Simulation summary

With LDA (VWN)+U, we obtain for monoclinic chromium(II) fluoride (P2$_{1}$/c, no. 14) ((100) plane strained biaxially by +2.4%) a magnetic moment of 1.3 μ_B/atom. With DFT-PBEsol, we obtain for cubic HgMnSi (F$\bar{4}$3m, no. 216) (at the lattice parameters of AuMnSi) a magnetic moment of 1.4 μ_B/atom.